DFT results

ordered Al0.5In0.5GaO3 in R3, #146 / PBEsol / cell volume per atom 10.1 Å³ per atom